DFT results

DFT-r2SCAN predicts that La4BaO6 (C2/m) has a lowest plasma energy ħω_p over all polarisations of 0.29 eV, a middle principal plasma frequency normalised by the highest of 0.93, a solar absorptivity of a planar surface of 62 %, a daylight transmittance at a film thickness of 10 nm of 86 %, a plasmonic quality factor −ε1/ε2 at 633 nm of 0.28 and a reflectivity at 633 nm of 28 %.
DFT-r2SCAN gives CaBi3O7 (Pnma) a lowest plasma energy ħω_p over all polarisations of 0.24 eV, a middle principal plasma frequency normalised by the highest of 0.61, a solar absorptivity of a planar surface of 79 %, a daylight transmittance at a film thickness of 10 nm of 75 %, a plasmonic quality factor −ε1/ε2 at 633 nm of 0.00 and a reflectivity at 633 nm of 19 %.
DFT-r2SCAN predicts that GaCu3S4 (I-42m) has a lowest plasma energy ħω_p over all polarisations of 3.61 eV, a middle principal plasma frequency normalised by the highest of 1, a solar absorptivity of a planar surface of 51 %, a daylight transmittance at a film thickness of 200 nm of 24 %, a plasmonic quality factor −ε1/ε2 at 555 nm of 0.00 and a reflectivity at 555 nm of 4 %.
DFT-r2SCAN predicts that AuCs3Br (Ama2) has a lowest plasma energy ħω_p over all polarisations of 0.30 eV, a middle principal plasma frequency normalised by the highest of 0.98, a solar absorptivity of a planar surface of 84 %, a daylight transmittance at a film thickness of 10 nm of 95 %, a plasmonic quality factor −ε1/ε2 at 633 nm of 0.00 and a reflectivity at 633 nm of 2 %.
DFT-r2SCAN gives WAl2CN2 (R3m) a lowest plasma energy ħω_p over all polarisations of 0.04 eV, a middle principal plasma frequency normalised by the highest of 1, a solar absorptivity of a planar surface of 68 %, a daylight transmittance at a film thickness of 200 nm of 4 %, a plasmonic quality factor −ε1/ε2 at 555 nm of 0.00 and a reflectivity at 555 nm of 25 %.
DFT-r2SCAN predicts that Cu2Ba3Li2KPo2Te6 (Cmm2) (wavelength: 633, thickness: 10) has a lowest plasma energy ħω_p over all polarisations of 0.03 eV, a middle principal plasma frequency normalised by the highest of 0.99, a spectral width of the transparent region above the lowest plasmon frequency of 0.00 eV, a reflectivity at 633 nm of 30 %, a plasmonic quality factor −ε1/ε2 at 633 nm of 0.00 and a L* colour parameter of 48.
DFT-r2SCAN gives InWN2 (P-6m2) a lowest plasma energy ħω_p over all polarisations of 4.40 eV, a middle principal plasma frequency normalised by the highest of 0.85, a solar absorptivity of a planar surface of 52 %, a daylight transmittance at a film thickness of 10 nm of 43 %, a plasmonic quality factor −ε1/ε2 at 633 nm of 0.00 and a reflectivity at 633 nm of 24 %.
DFT-r2SCAN gives Ti7O9N2 (C2/m) a lowest plasma energy ħω_p over all polarisations of 1.25 eV, a middle principal plasma frequency normalised by the highest of 0.51, a solar absorptivity of a planar surface of 60 %, a daylight transmittance at a film thickness of 200 nm of 3 %, a plasmonic quality factor −ε1/ε2 at 555 nm of 0.00 and a reflectivity at 555 nm of 19 %.
DFT-r2SCAN gives AgCa4O5 (I4/m) a lowest plasma energy ħω_p over all polarisations of 0.90 eV, a middle principal plasma frequency normalised by the highest of 0.27, a solar absorptivity of a planar surface of 75 %, a daylight transmittance at a film thickness of 10 nm of 81 %, a plasmonic quality factor −ε1/ε2 at 633 nm of 0.00 and a reflectivity at 633 nm of 13 %.
r2SCAN+rVV10 predicts that Bi3SnSb6 (R3m) (wavelength: 633, thickness: 10) has a lowest plasma energy ħω_p over all polarisations of 2.63 eV, a middle principal plasma frequency normalised by the highest of 1, a reflectivity at 633 nm of 71 %, a plasmonic quality factor −ε1/ε2 at 633 nm of 0.16, a L* colour parameter of 90 and an a* value of -2.
DFT-r2SCAN predicts that BaSr2Hf6N9 (P-3m1) has a lowest plasma energy ħω_p over all polarisations of 3.54 eV, a middle principal plasma frequency normalised by the highest of 1, a solar absorptivity of a planar surface of 50 %, a daylight transmittance at a film thickness of 10 nm of 88 %, a plasmonic quality factor −ε1/ε2 at 633 nm of 0.00 and a reflectivity at 633 nm of 15 %.
DFT-r2SCAN gives Hf3Li2N4 (R-3m) a lowest plasma energy ħω_p over all polarisations of 0.31 eV, a middle principal plasma frequency normalised by the highest of 1, a solar absorptivity of a planar surface of 38 %, a daylight transmittance at a film thickness of 10 nm of 61 %, a plasmonic quality factor −ε1/ε2 at 633 nm of 2.00 and a reflectivity at 633 nm of 74 %.
DFT-r2SCAN predicts that ZnSb3O8 (Immm) has a lowest plasma energy ħω_p over all polarisations of 2.78 eV, a middle principal plasma frequency normalised by the highest of 0.91, a solar absorptivity of a planar surface of 69 %, a daylight transmittance at a film thickness of 10 nm of 93 %, a plasmonic quality factor −ε1/ε2 at 633 nm of 0.00 and a reflectivity at 633 nm of 3 %.
DFT-r2SCAN predicts that Zr2Hf7Mg5N14 (C2/m) has a lowest plasma energy ħω_p over all polarisations of 3.94 eV, a middle principal plasma frequency normalised by the highest of 0.98, a solar absorptivity of a planar surface of 52 %, a daylight transmittance at a film thickness of 200 nm of 17 %, a plasmonic quality factor −ε1/ε2 at 555 nm of 0.00 and a reflectivity at 555 nm of 6 %.
DFT-PBEsol predicts that GaMgLi2 (F-43m) (wavelength: 633, thickness: 10) has a lowest plasma energy ħω_p over all polarisations of 6.32 eV, a middle principal plasma frequency normalised by the highest of 1, a spectral width of the transparent region above the lowest plasmon frequency of 0.00 eV, a reflectivity at 633 nm of 40 %, a plasmonic quality factor −ε1/ε2 at 633 nm of 0.00 and a L* colour parameter of 81.
DFT-r2SCAN predicts that Ti4ScSi2N8 (R-3m) has a lowest plasma energy ħω_p over all polarisations of 0.11 eV, a middle principal plasma frequency normalised by the highest of 1, a solar absorptivity of a planar surface of 52 %, a daylight transmittance at a film thickness of 200 nm of 2 %, a plasmonic quality factor −ε1/ε2 at 555 nm of 0.00 and a reflectivity at 555 nm of 15 %.